* gas-phase dissociative electron attachment e⁻ + TeH(iPr) → Te(iPr) + H⁻: CCSD(T)//ωB97X-D3(BJ) (remark: not checked against measurements; a structure keeps a stray imaginary mode) 0 K thermochemical limit for the reaction 1.99 eV
* gas-phase dissociative electron attachment e⁻ + MgEtCl → MgCl⁻ + C2H5: B2GP-PLYP-D3(BJ)//ωB97X-D3(BJ) (remark: not checked against measurements) 0 K thermochemical limit for the reaction 0.85 eV
* the gas-phase dissociative ionization e⁻ + Ni(MeCp)F → Ni(MeCp)⁺ + F + 2 e⁻: ωB97M-V//ωB97X-D3(BJ) (remark: not checked against measurements; a ground state's spin is unsure) 0 K thermochemical limit for the reaction 11.89 eV
* gas-phase dissociative electron attachment e⁻ + Rh(OMe)2 → Rh(OMe)⁻ + OCH3: CCSD(T)//ωB97X-D3(BJ) (remark: not checked against measurements; a ground state's spin is unsure) 0 K thermochemical limit for the reaction 2.18 eV
* the gas-phase dissociative ionization e⁻ + BMe(OMe)2 → BMe(OMe)⁺ + OCH3 + 2 e⁻: r2SCAN-D4//ωB97X-D3(BJ) (remark: not checked against measurements) 0 K thermochemical limit for the reaction 11.25 eV
* gas-phase negative ion formation via e⁻ + TiF$_{4}$(AsH$_{3}$) → TiF$_{3}$(AsH$_{3}$) + F⁻: B2GP-PLYP-D3(BJ)//ωB97X-D3(BJ) (remark: not checked against measurements) 0 K thermochemical limit for the reaction 2.17 eV
* gas-phase dissociative ionization e⁻ + Hf(MeCp)(NMe2)3 → Hf(NMe2)3 + MeCp⁺ + 2 e⁻: PBE0-D3(BJ)//ωB97X-D3(BJ) (remark: not checked against measurements; a ground state's spin is unsure) 0 K thermochemical limit for the reaction 12.06 eV
* gas-phase negative ion formation via e⁻ + InF$_{2}$Cl → InFCl⁻ + F: ωB97M-V//ωB97X-D3(BJ) (remark: not checked against measurements) 0 K thermochemical limit for the reaction 1.18 eV
* the gas-phase dissociative electron attachment e⁻ + GeF2I2 → GeFI2 + F⁻: r2SCAN-D4//ωB97X-D3(BJ) (remark: not checked against measurements) 0 K thermochemical limit for the reaction 1.56 eV
* ion-pair production in the gas phase (e + HfF$_{2}$(NH$_{3}$) → HfF(NH$_{3}$)⁺ + F⁻ + e): ωB97M-V//ωB97X-D3(BJ) (remark: not checked against measurements; the spin-orbit correction may lower a closed shell slightly too much; spin-contaminated) 0 K thermochemical limit for the reaction 9.24 eV
* gas-phase dissociative electron attachment e⁻ + AuMe2(PMe3) → AuMe(PMe3) + CH3⁻: r2SCAN-D4//ωB97X-D3(BJ) (remark: not checked against measurements) 0 K thermochemical limit for the reaction 0.37 eV
* gas-phase dissociative electron attachment e⁻ + NiMe → Ni + CH3⁻: CCSD(T)//ωB97X-D3(BJ) (remark: not checked against measurements) 0 K thermochemical limit for the reaction 2.55 eV
* gas-phase dissociative ionization e⁻ + AlMe3(C2H4) → AlMe2(C2H4)⁺ + CH3 + 2 e⁻: r2SCAN-D4//ωB97X-D3(BJ) (remark: not checked against measurements) 0 K thermochemical limit for the reaction 8.76 eV
* dissociative electron attachment to gas-phase WF$_{5}$(NCO) producing WF$_{5}$⁻ and NCO: r2SCAN-D4//ωB97X-D3(BJ) (remark: not checked against measurements) 0 K thermochemical limit for the reaction 1.93 eV
* the gas-phase ion-pair formation e⁻ + CF3CH2OCF2CHF2 → CHF2CF2OCHCF3⁺ + H⁻ + e⁻, parent molecule: 1,1,2,2-tetrafluoroethyl 2,2,2-trifluoroethyl ether: PBE0-D3(BJ)//ωB97X-D3(BJ) (remark: not checked against measurements) 0 K thermochemical limit for the reaction 11.91 eV
* gas-phase dissociative ionization e⁻ + SiHMeCl → SiHMe⁺ + Cl + 2 e⁻: r2SCAN-D4//ωB97X-D3(BJ) (remark: not checked against measurements) 0 K thermochemical limit for the reaction 12.17 eV
* gas-phase dissociative electron attachment e⁻ + Me2NNH2 → CH3N(CH2)NH2⁻ (as loosely held pieces) + H, parent molecule: 1,1-dimethylhydrazine: r2SCAN-D4//ωB97X-D3(BJ) (remark: not checked against measurements) 0 K thermochemical limit for the reaction 2.76 eV
* gas-phase negative ion formation via e⁻ + MoCl$_{2}$(CO) → MoCl(CO)⁻ + Cl: ωB97M-V//ωB97X-D3(BJ) (remark: not checked against measurements; a ground state's spin is unsure) 0 K thermochemical limit for the reaction 2.29 eV
* the gas-phase ion-pair formation e⁻ + CrOCl2 → CrOCl⁺ + Cl⁻ + e⁻: r2SCAN-D4//ωB97X-D3(BJ) (remark: not checked against measurements; a ground state's spin is unsure) 0 K thermochemical limit for the reaction 9.44 eV
* gas-phase dissociative electron attachment e⁻ + InMe2(OiPr) → InMe2⁻ + OiPr: ωB97M-V//ωB97X-D3(BJ) (remark: not checked against measurements) 0 K thermochemical limit for the reaction 2.22 eV
* gas-phase ion-pair formation e⁻ + GeMeCl2 → GeMeCl⁺ + Cl⁻ + e⁻: CCSD(T)//ωB97X-D3(BJ) (remark: not checked against measurements) 0 K thermochemical limit for the reaction 7.90 eV
* FeF + O⁺ + 2e⁻ channel in the electron ionization of gas-phase FeOF: PBE0-D3(BJ)//ωB97X-D3(BJ) (remark: not checked against measurements; a ground state's spin is unsure) 0 K thermochemical limit for the reaction 18.10 eV
* gas-phase negative ion formation via e⁻ + SiF$_{2}$(NiPr$_{2}$) → SiF(NiPr$_{2}$)⁻ + F: r2SCAN-D4//ωB97X-D3(BJ) (remark: not checked against measurements) 0 K thermochemical limit for the reaction 4.80 eV
* ion-pair production in the gas phase (e + C$_{2}$HF$_{5}$ → CF$_{3}$CHF⁺ + F⁻ + e), parent molecule: pentafluoroethane: PBE0-D3(BJ)//ωB97X-D3(BJ) (remark: not checked against measurements) 0 K thermochemical limit for the reaction 11.36 eV
* ion-pair production in the gas phase (e + MoCl$_{5}$(OH) → MoCl$_{4}$(OH)⁺ + Cl⁻ + e): ωB97M-V//ωB97X-D3(BJ) (remark: not checked against measurements) 0 K thermochemical limit for the reaction 6.62 eV
* the gas-phase dissociative electron attachment e⁻ + S2Cl2 → SSCl⁻ + Cl, parent molecule: disulfur dichloride: r2SCAN-D4//ωB97X-D3(BJ) (remark: not checked against measurements; a ground state's spin is unsure) 0 K thermochemical limit for the reaction 0.01 eV
* gas-phase dissociative electron attachment e⁻ + GeCl3(OEt) → GeCl3 + OEt⁻: ωB97M-V//ωB97X-D3(BJ) (remark: not checked against measurements) 0 K thermochemical limit for the reaction 2.03 eV
* the gas-phase ion-pair formation e⁻ + GeMe3(acac) → GeMe2(acac)⁺ + CH3⁻ + e⁻, acac: acetylacetonato: ωB97M-V//ωB97X-D3(BJ) (remark: not checked against measurements) 0 K thermochemical limit for the reaction 7.53 eV
* the gas-phase ion-pair formation e⁻ + TiCpMe3 → TiMe3⁺ + Cp⁻ + e⁻: B2GP-PLYP-D3(BJ)//ωB97X-D3(BJ) (remark: not checked against measurements) 0 K thermochemical limit for the reaction 9.05 eV
* gas-phase ion-pair formation e⁻ + InMe(nPr) → In(nPr)⁺ + CH3⁻ + e⁻: CCSD(T)//ωB97X-D3(BJ) (remark: not checked against measurements) 0 K thermochemical limit for the reaction 7.99 eV
* gas-phase dissociative ionization e⁻ + NEtMe → CH3NCHCH3⁺ + H + 2 e⁻, parent molecule: ethylmethylaminyl radical: r2SCAN-D4//ωB97X-D3(BJ) (remark: not checked against measurements) 0 K thermochemical limit for the reaction 9.83 eV
* ion-pair production in the gas phase (e + SiH$_{2}$Br$_{2}$ → SiHBr$_{2}$⁺ + H⁻ + e): B2GP-PLYP-D3(BJ)//ωB97X-D3(BJ) (remark: not checked against measurements) 0 K thermochemical limit for the reaction 10.78 eV